{"formula": "Mg3Hf3NiPd5", "sg": "Cmm2, No. 35", "case": "at 4 gigapascals", "xc": "HSE06", "calculated energy band gap [eV]": 0.00}